gaseous TiH2Cl2, name: dichlorodihydridotitanium by ωB97M-V without VV10//ωB97X-D3(BJ) (remark: not checked against measurements) -> rotationally averaged electronic polarisability in the static limit 10.2 Å3
gaseous GaH3(thf), name: trihydrido(tetrahydrofuran)gallium by ωB97M-V without VV10//ωB97X-D3(BJ) (remark: not checked against measurements) -> rotationally averaged electronic polarisability in the static limit 12.7 Å3
gaseous SiMe3(O2CH), name: (formato)trimethylsilane by ωB97M-V without VV10//ωB97X-D3(BJ) (remark: not checked against measurements) -> rotationally averaged electronic polarisability in the static limit 12.0 Å3
gaseous Si(NCO)2, name: bis(isocyanato)silicon by ωB97M-V without VV10//ωB97X-D3(BJ) (remark: not checked against measurements) -> rotationally averaged electronic polarisability in the static limit 11.3 Å3